Calculated properties

NaBC [No. 194] was studied in GGA-PBEsol, where its calculated energy band gap equals 0.80 eV.
Within LDA, ScLiBr4 [No. 10] (remark: doubtful) is found to have an effective mass of electrons of 1.01 mₑ.
Within r²SCAN, SnCuNb [No. 194] is found to have a D(E) averaged from about 0.2 eV below to about 0.2 eV above EF of 0.895 states/eV per atom.
BaNiZn [P-6m2] was studied in PET-OMat-S (machine-learned potential), where its lowest Γ-point phonon frequency excluding acoustic modes (imaginary reported as negative) equals 88.34 cm⁻¹.
Within GGA-PBEsol, ZnTiZr2 [No. 123] is found to have an incompressibility of 108 GPa.
Within r²SCAN, V2B3 [No. 63] ((001)-plane biaxial strain: +2%, cell clamped out of plane) (remark: without LO-TO splitting) is found to have a highest optical phonon frequency at Γ of 902 cm⁻¹.
CdPdYGe2 [No. 119] was studied in r2SCAN+SOC, where its atomic volume equals 19.4 Å³/atom.
Within GGA-PBEsol, BaAsH [No. 11] (remark: without LO-TO splitting) is found to have a highest optical phonon frequency at Γ of 1873 cm⁻¹.
Within PET-OMAD-S+D3(BJ) (machine-learned potential), GaScY2N4 [No. 160] is found to have a lowest Γ-point phonon frequency excluding acoustic modes (imaginary reported as negative) of 89.94 cm⁻¹, an orientation-averaged phonon thermal conductivity at 300 K of 5.939 W/m·K, a lattice thermal conductivity perpendicular to the c axis at 300 K of 7.254 W/m·K and an average κL at 300 K (isotopically pure) of 5.955 W/m·K.
Within GGA-PBEsol, LiSrSi [No. 194] (remark: doubtful) is found to have a D(E) averaged from about 0.2 eV below to about 0.2 eV above EF of 1.040 states/eV per atom.
Within GGA-PBEsol, PbTe (lead telluride) [No. 194] is found to have an elastic modulus C44 of 38.73 GPa, a VRH Poisson's ratio of 0.293, a polycrystalline longitudinal sound velocity of 2.931 km/s, a S-wave velocity of the polycrystalline material of 1.587 km/s and a Debye temperature (elastic) of 162.8 K. Experimentally, PbTe (Fm-3m) has a Poisson's ratio of 0.28 (300 K, ultrasonic pulse-echo) and a longitudinal speed of sound of 2.807 km/s. Experimentally, PbTe (cubic, Fm-3m) has a Debye temperature of 125 K (single crystal). Experimentally, PbTe (rock-salt, Fm-3m) has a transverse speed of sound of 1610 m/s (ultrasonic).
Within HSE, BaNaTeF [No. 129] is found to have a calculated energy band gap of 3.49 eV.
Within r²SCAN, BeLiP [No. 187] is found to have a D(E) averaged from about 0.2 eV below to about 0.2 eV above EF of 0.051 states/eV per atom.
Ag3YP [No. 99] was studied in PBEsol+SOC (remark: doubtful: it includes the strain energy of another functional's geometry), where its heat of formation equals -0.39 eV atom⁻¹.
Within SevenNet-l3i5 (machine-learned potential), Ni2SmP2 [No. 69] ((001)-plane biaxial strain: +3%, cell clamped out of plane) is found to have an E_strain of 23.42 meV per atom and a mean in-plane stress (negative in compression) of 7.962 GPa.
Within PET-OMat-S (machine-learned potential), ZrCa6Se8 [No. 225] ((111)-plane biaxial strain: +2.4%, cell clamped out of plane) is found to have an E_strain of 9.374 meV per atom and a mean in-plane stress (negative in compression) of 2.165 GPa.
Within GGA-PBEsol, SnSiO4 [No. 65] (pressure: 5 GPa) is found to have an atomic volume of 9.8 Å³/atom.
MgHg5SSe5 [Cm] was studied in HSE, where its calculated minimum vertical band gap equals 0.712 eV.
Within r²SCAN, Y2GaScInN5 [No. 8] is found to have an atomic volume of 15.4 Å³/atom.
Ag2SrSe2 [No. 164] was studied in HSE, where its calculated energy band gap equals 1.45 eV.
SnMoTa3P3 [No. 38] was studied in PET-OMAD-S (machine-learned potential), where its lowest Γ-point phonon frequency excluding acoustic modes (imaginary reported as negative) equals 81.76 cm⁻¹.
Sn3ZrS7Se [No. 156] ([11-20], [1-100] shear strain component = +1.12%) was studied in rVV10, where its calculated energy band gap equals 0.54 eV.
Within HSE, Ag3NO3Se [No. 161] is found to have a calculated energy band gap of 2.03 eV.
Within PET-OMAD-S (machine-learned potential), PbMgSr2S4 [No. 10] is found to have a Voigt–Reuss–Hill shear modulus of 31.01 GPa, a Young's modulus (Voigt–Reuss–Hill average) of 78.78 GPa, a VRH Poisson's ratio of 0.270, a polycrystalline longitudinal sound velocity of 4.634 km/s, a S-wave velocity of the polycrystalline material of 2.601 km/s and a Debye temperature (elastic) of 297.8 K.